Formula & Symmetry & System & Theory & Remark & Result \\
\hline
SnNi$_2$Zr$_2$ & P4/mbm, tetragonal & DFT-r2SCAN optimised crystal structure & LAK + Boltzmann transport with a constant mean free path & the same calculation in r2SCAN missed its lab check; the mean Hall coefficient's sign depends on the scattering that is assumed; so anisotropic that a polycrystal's value can lie far from the mean & low-field ordinary Hall constant at 295 K for a field applied along the a direction (positive if hole-like) 0.879 ×10⁻¹⁰ m³/C; ordinary Hall coefficient R$_0$ in the low-field limit (T = 295 K, H ∥ c, negative for electrons) 5.39 ×10⁻¹⁰ m³/C; low-field ordinary Hall constant at 295 K, averaged over field directions (positive if hole-like) 2.38 ×10⁻¹⁰ m³/C \\
C (carbon) & Fd$\bar{3}$m, cubic & N–B defect pair ($\mathrm{N_{C}}$–$\mathrm{B_{C}}$), lowest-energy structure taken separately for each charge & r²SCAN & - & V$_{rel}$ (q = 0) 1.1 Å3; biaxial strain coefficient of the formation energy, (001) plane, tensile strain positive, charge state q = 0 -57 meV/%; strain sensitivity of the defect formation energy under [110] uniaxial tensile stress, signed minimum over orientations (q = 0) -30 meV/%; rate of change of the formation energy with uniaxial-stress tensile strain along [110], q = 0, highest value over orientations -26 meV/% \\
(0001) face of ruthenium with 25% of its hcp hollows filled by oxygen in a 2×2 superstructure & - & C atom (bonded to 3 C) of intact adsorbed Pt(MeCp)Me3, θ = 0.99 nm⁻² & RPBE ΔSCF on r2SCAN+rVV10 geometries & not checked against measurements; partly dissociated, with a bond stretched by over 18% & core-level C 1s binding-energy shift (relative to C bonded to 3 C and Pt in gaseous Pt(MeCp)Me3, after adding the adsorbate-free surface's work function) -1.74 eV \\
ZnO (zinc monoxide) & - & N–N defect pair ($\mathrm{N_{O}}$–$\mathrm{N_{O}}$), lowest-energy structure taken separately for each charge & HSE06 & not checked against measurements & minimum principal component of the elastic dipole tensor, charge state -1, Fermi level at the valence band maximum (positive for expansion) -1.9 eV; second-largest principal value of the elastic dipole tensor P$_{ij}$ at q = -1 with the Fermi level at the valence band edge (positive sign for expansion) 1.7 eV; highest principal component of the elastic dipole tensor, P$_{max}$ (charge state -1, Fermi level at the valence band maximum, positive for expansion of the host) 2.8 eV \\
clean W(110) & - & reaction CH3O3S* → CH3O2S* + O* at a full inhibitor layer of methanesulfonic acid (bound by MeSO3H → CH3SO3* + ½ H2; 6.1 per nm²), lateral cell area: 1.48 nm² & r2SCAN+rVV10 & - & S–O separation at the saddle point for the bond that breaks 1.85 Å; TS imaginary frequency (lower bound) 600 cm-1; zero-point energy correction to the activation energy -0.08 eV \\
aminated monoclinic HfO2(001), with 3.8 bridging NH2 and 3.8 bridging OH per nm² & - & reaction N-H* + Hf(NMe2)4 → N-Hf(NMe2)3* + HNMe2 (first ligand exchange), 1.06 nm² slab cell & r2SCAN+rVV10 & this method missed its lab check on barriers & activation energy with respect to the adsorbed reactant 0.61 eV; apparent activation energy (TS relative to the separated reactants) -0.94 eV; E$_a$,rev (from adsorbed products) 0.70 eV; E$_a$,overall incl. desorption (largest energy increase from any state to a later one) 0.61 eV \\
gaseous [Ta(OH)5]2 & - & - & PBE0-D3(BJ) & - & dipole moment of the molecule, μ 0.01 D; HOMO energy level -8.61 eV; calculated frontier orbital energy gap 7.72 eV; E$_{ZPVE}$ 364.5 kJ mol⁻¹; molar entropy under standard conditions of pressure, 298 K 574 J/(mol K); strongest infrared absorption peak, harmonic wavenumber 3605 cm-1 \\
WBe12 & I4/mmm & r2SCAN structure & r2SCAN + Boltzmann transport with a constant mean free path & not checked against measurements & transverse orbital magnetoresistance ratio averaged over three axes for field times mean free path of 100 T nm 3.3 %; transverse orbital magnetoresistance ratio averaged over three axes for field times mean free path of 1000 T nm 75 %; orbital Δρ/ρ (B ∥ I, three-axis average, Bℓ = 100 T nm) 1.4 %; orbital Δρ/ρ (B ∥ I, three-axis average, Bℓ = 1000 T nm) 19 % \\
aqueous cleavage of the P-O bond of [PH(O)(OH)-OPH(O)2]⁻ by water & - & direct mechanism in pure water, no adduct, 3 extra explicit H2O & ωB97M-V/C-PCM//B3LYP-D4 & this method missed its lab check; the change with temperature is unreliable & decadic logarithm of the Eyring–Polanyi rate per bond in s⁻¹ at 80 °C in neat water -2.9; decadic logarithm of the Eyring–Polanyi rate per bond in s⁻¹ at 160 °C in neat water -1.5 \\
gas-phase dissociative ionization e⁻ + Ti(OtBu)2 → Ti(OtBu)⁺ (rearranged) + OtBu + 2 e⁻ & - & - & ωB97M-V//ωB97X-D3(BJ) & not checked against measurements & thermodynamic threshold energy at 0 K 11.00 eV \\
AlN (aluminium nitride) & - & substitutional C on the N site, total magnetization (μB): 2 for q = +1, 1 for q = 0 & DD-r2SCAN & such values missed their lab check & vertical transition energy for radiative electron capture, initial charge state +1 4.56 eV; E$_{abs}$ for electron photoemission to the conduction band from q = 0 (vertical) 6.25 eV; E$_{em}$ for hole capture at q = 0 (vertical, if radiative) 0.40 eV; E$_{opt}$ (vertical), hole photoionization to the valence band from charge +1 2.09 eV \\
am-InGaZnO$_4$ & - & O atom (bonded to 1 In, 1 Ga and 2 Zn at 1.97 to 2.12 Å), defect-free quenched configuration #7 & r²SCAN & such values missed their lab check; a learned potential made the glass & ¹⁷O quadrupolar coupling constant C_Q 3.11 MHz; EFG tensor asymmetry 0.06 \\
isolated neutral Sb–W diatomic system & - & lowest-lying state found, measured from the free-atom dissociation limit & scalar-relativistic LDA & not checked against measurements & potential energy of interaction with the atoms 0.9 Å apart 451.9 eV; potential energy of interaction with the atoms 1 Å apart 285.8 eV \\
monoclinic P21/c ZrO$_2$ with 12.5% of the cation sites substituted by Ta and 3.12% left vacant for charge compensation & - & cell and ions relaxed to zero stress, single Zr$_{27}$Ta$_4$O$_{64}$ SQS cell & r2SCAN+rVV10 & not checked against measurements & bulk modulus K (VRH) 164 GPa; G$_H$ 89 GPa \\
H-passivated Si(100)-2×1 surface made up of H–Si–Si–H dimers & - & band of the symmetric C-H stretch of CH3 bonded to N (4 modes per cell) at the reacting site after the step Si-H* + HfCp(NMe2)3 → Si-Hf(C5H5)(NMe2)2* + HNMe2, lateral cell size 1.2 nm² & GGA-PBEsol & not checked against measurements; the product may have lower forms & I$_{IR}$ per cell (E ⊥ surface) 47 km/mol \\
greenockite (cadmium(II) sulfide) & - & substitutional C on the S site & G0W0@r2SCAN + r2SCAN+rVV10 relaxation energies & not converged with the cell's size; not checked against measurements & ε(+3/+2) − E$_v$ 0.39 eV \\
isolated neutral B–Na diatomic system & - & collision: head-on, energy: CM frame, electronic state: lowest found & scalar-relativistic ωB97M-V & not checked against measurements & distance of closest approach r$_0$ at E = 1 eV 1.736 Å; distance of closest approach r$_0$ at E = 3 eV 1.511 Å; distance of closest approach r$_0$ at E = 10 eV 1.160 Å; distance of closest approach r$_0$ at E = 30 eV 0.851 Å; distance of closest approach r$_0$ at E = 100 eV 0.603 Å; distance of closest approach r$_0$ at E = 300 eV 0.4162 Å \\
Ag$_2$BaGe$_2$ & I4/mmm, tetragonal & DFT-r2SCAN optimised crystal structure & PBEsol + Boltzmann transport with a constant mean free path & the same calculation in r2SCAN missed its lab check & apparent charge-carrier density from the modulus of the mean Hall constant at 295 K 21.2 ×10²² cm⁻³; Hall mobility per nm of mean free path at 295 K 0.194 cm²/Vs \\
SiF$_2$(ads) on TiSi$_2$(021) (C49 structure, Si termination, a < c < b) & - & - & optB88-vdW//rev-vdW-DF2 & the same calculation in rev-vdW-DF2 missed its lab check on binding energies & G$_{ads}$ (harmonic), 10 Pa, 200 °C -0.56 eV; G$_{ads}$ (harmonic), 10 Pa, 300 °C -0.30 eV; G$_{ads}$ (harmonic), 10 Pa, 400 °C -0.05 eV \\
gas-phase dissociation ZrCl(OMe)3 → Zr(OMe)3 + Cl & - & - & r2SCAN-D4//ωB97X-D3(BJ) & not checked against measurements & ΔE$_{diss}$(0 K) 5.17 eV \\
non-crystalline In–Ga–Zn oxide with [In]:[Ga]:[Zn] = 1:3:6 & - & O atom (bonded to 4 Zn; 3.08 Å from the defect) at an O vacancy holding one H (charge +1; as H on metal; the missing O was bonded to 1 Ga and 3 Zn; nearest metals Zn at 1.8 Å, Zn at 1.9 Å, Zn at 2.3 Å, Ga at 2.8 Å and Zn at 3.3 Å) & r²SCAN & not checked against measurements; a learned potential made the glass; without the cell's charged background, about 0.2 eV higher per unit of positive charge; with the core hole its sign may differ & initial-state contribution to the O 1s binding energy shift from the average over O atoms in the defect-free film -0.14 eV; initial-state chemical shift of the O 1s XPS binding energy from the same atom's defect-free value 0.18 eV \\
non-crystalline In-Ga oxide of metal composition In:Ga = 3:1 & - & O atom (neighbours In at 2.07 Å (which has 6 O), In at 2.15 Å (6 O), In at 2.26 Å (6 O)), quenched sample no. 2, free of defects, convolved with a 1 eV broadening function, energies calibrated on the observed peak of ZnO & LAK with a full core hole on r2SCAN geometries & not checked against measurements; a learned potential made the glass & O K-edge absorption cross section at the 1st of 3 peaks 0.92 Mb; σ$_{abs}$ at O K-edge peak 2 of 3 0.85 Mb; oxygen K-edge X-ray absorption cross section at peak 3 of 3 0.40 Mb \\
2,2,6,6-tetramethyl-3,5-heptanedione (enol) adsorbed on amorphous SiO2 with 4.1 F per nm² & - & molecularly adsorbed at 0.69 per nm² & r2SCAN+rVV10 & not checked against measurements; one small patch, and a learned potential made the glass; the surface is metastable, as it has a lower form & adsorption energy E$_{ads}$ (negative = exothermic) -0.79 eV \\
amorphous In-Ga oxide (In:Ga = 1:5) & - & random atom, defect-free & r2SCAN ΔSCF & not checked against measurements; a learned potential made the glass & highest In 3d core-level shift among 4 sites, relative to the mean In 3d binding energy of the defect-free film 0.38 eV; 1-standard-deviation spread of the In 3d XPS chemical shift over 4 sites 0.34 eV; mean shift in O 1s core-electron binding energy (ΔCEBE) across 16 sites, measured from the oxygen average in the defect-free film -0.08 eV; shift in O 1s core-electron binding energy (ΔCEBE) from the O average of the film without defects, minimum of 16 sites -0.88 eV; highest O 1s core-level shift among 16 sites, relative to the mean O 1s binding energy of the defect-free film 0.76 eV; 1-standard-deviation spread of the O 1s XPS chemical shift over 16 sites 0.40 eV \\
amorphous In-Ga-Zn oxide (In:Ga:Zn = 4:2:3) & - & O atom (neighbours Ga at 1.81 Å (which has 3 O), Zn at 1.98 Å (4 O), In at 2.11 Å (5 O); 3.19 Å from the defect) at an O vacancy (charge +1; the missing O was bonded to 1 In, 1 Ga and 1 Zn; nearest metals Ga at 1.9 Å, Zn at 2.4 Å, In at 2.5 Å, Zn at 2.9 Å and In at 3.5 Å) & LAK on r2SCAN geometries & not checked against measurements; a learned potential made the glass; it may ionize in a larger cell; this form is never the stable one in HSE06 & A$_{iso}$(¹⁷O) -65.9 MHz; ¹⁷O hyperfine principal value (smallest in magnitude) -55.0 MHz; intermediate-magnitude principal value of the ¹⁷O hyperfine tensor -55.6 MHz; ¹⁷O hyperfine principal value (largest in magnitude) -87.2 MHz \\
a shorted capacitor of tetragonal (P4mm) BaTiO3 (001) between Rh(001) electrodes & - & 17 cation planes thick, ending in TiO2, fcc Rh strained to fit the film, abrupt single-domain model & spin-polarized r2SCAN+rVV10 on geometries relaxed without spin & the same calculation in r2SCAN+rVV10 missed its lab check; carriers spilled into the film in r2SCAN+rVV10, so barriers and fields reflect a pinned band edge, not the interface; includes any change in the interface's bonding & electron barrier change ΔΦ$_n$ upon polarization switching (away from the electrode minus toward it) 0.64 eV \\
I-adsorbed Pt(111) (θ = 3.7 I/nm², initially adsorbate-free surface) & - & lateral cell area of 0.80 nm² & r2SCAN+rVV10 & r2SCAN+rVV10's magnetism here may be an artefact; this method missed its lab check on level shifts & E$_{vac}$ − E$_F$ 4.49 eV; work-function difference, modified minus unmodified surface -1.31 eV \\
an O vacancy near the interface of amorphous Al2O3 on amorphous InGaZn4O7 & - & 1.4 Å into the amorphous InGaZn4O7 from interface 2, total charge +2, reaction: H in the O vacancy + H on a nearby anion → the vacancy + H2 & HSE06 + transition-state theory with a kT/h prefactor & one path at one site in one model; not checked against measurements & log10 k$_f$ (k$_f$ in s⁻¹, ZPE-corrected) at 125 °C 2.4; log10 k$_f$ (k$_f$ in s⁻¹, ZPE-corrected) at 400 °C 6.9; log10 k$_r$ (s⁻¹, ZPE-corrected, T = 125 °C) 8.7; log10 k$_r$ (s⁻¹, ZPE-corrected, T = 400 °C) 10.7 \\
vapor-phase elimination of atomic Cl from MoCl$_2$(NH$_2$) to give MoCl(NH$_2$) & - & - & B2GP-PLYP-D3(BJ)//ωB97X-D3(BJ) & not checked against measurements & ΔE$_{diss}$(0 K) 4.23 eV \\
CrB-type strontium monogermanide & - & r²SCAN meta-GGA geometry, axes labelled b, a, c from longest to shortest & r2SCAN + SOC & - & ballistic conductance per unit area across the (111) plane 0.213 ×10¹⁵ S/m² \\
gaseous SnMeBr3⁻ & - & doublet, anion of: tribromo(methyl)tin & ωB97X-D3(BJ) & - & charge on the Sn atom from Hirshfeld population analysis (HPA) 0.29 e; charge on the methyl ligand from Hirshfeld population analysis -0.19 e; least positive bromine partial atomic charge (Hirshfeld) -0.37 e; maximum Br partial atomic charge (Hirshfeld) -0.36 e; spin population (Hirshfeld) of the tin atom 0.41; CH3 spin population (Hirshfeld) 0.06 \\
non-crystalline In–Ga–Zn oxide with [In]:[Ga]:[Zn] = 2:3:1 & - & O vacancy (charge +1) & LAK on r2SCAN geometries & not checked against measurements; a learned potential made the glass; such forms are almost never the stable ones; some sites may ionize in a larger cell; some sites aren't minima in HSE06 & average overall EPR linewidth (standard deviation) from In, Ga and H hyperfine interactions for 26 sites 228.6 mT; σ of the entire EPR pattern (In, Ga and H hfs), min of 26 sites 9.0 mT; square root of the second central moment of the full In, Ga and H EPR hyperfine pattern, maximum over 26 sites 709.8 mT; 1σ spread over 26 sites in the rms width of the full EPR spectrum due to In, Ga and H hyperfine splittings 210.1 mT \\